1. ScZr2Ni2 (P4/mbm), (100) surface plane, 10.9 Å film: r²SCAN+rVV10 E_surf 1.98 J m⁻²
2. W3Mo2Ni (Amm2), (010) surface plane, 9.7 Å film: DFT (LDA) (remark: doubtful: it includes the strain energy of another functional's geometry) E_surf 3.64 J m⁻²
3. Zr3IrNi2Zn3 (P-62m), (10-10) surface plane, 12.2 Å film: vdW-DF2 (remark: doubtful: it includes the strain energy of another functional's geometry) E_surf 1.56 J m⁻²
4. PtNi2Al3 (P-3m1), (10-10) surface plane, 7.2 Å film: DFT-PBEsol E_surf 1.90 J m⁻²
5. Cu3InSe4 (I-42m), (100) surface plane, 14.0 Å film: DFT (LDA) (remark: doubtful: it includes the strain energy of another functional's geometry) E_surf 0.85 J m⁻²
6. HfNb2N (P4/nmm), (101) surface plane, 9.3 Å film: DFT-PBEsol E_surf 2.59 J m⁻²
7. CuBi3O6 (P2/m), (110) surface plane, 6.3 Å film: r²SCAN+D4 E_surf 0.48 J m⁻²
8. MgHg2Te3 (Imm2), (010) surface plane, 13.8 Å film: PET-MAD-S 1.6+D3(BJ) (machine-learned potential) E_surf 0.29 J m⁻²
9. titanium digermanide (P6222), (11-20) surface plane, 10.6 Å film: PET-MAD-S 1.6 (machine-learned potential) E_surf 1.38 J m⁻²
10. Ti2VPd8 (C2/m), (001) surface plane, 11.9 Å film: DFT-r2SCAN (remark: doubtful: it includes the strain energy of another functional's geometry) E_surf 1.92 J m⁻²
11. Zr3CoBi (P21/m), (100) surface plane, 13.5 Å film: MACE-MPA-0 (machine-learned potential) E_surf 0.88 J m⁻²
12. perovskite SrIrO3 (Pnma), (100) surface plane, 5.6 Å film: DFT-PBEsol E_surf 1.08 J m⁻²